Calculated properties

Task: estimate the DFT (LDA) result for PtNaRbC6N6 (space group #149) (remark: doubtful: it includes the strain energy of another functional's geometry).
Answer: E_mix (ref. Na2PtC6N6 and Rb2PtC6N6, both P-31m) 3.326 meV atom⁻¹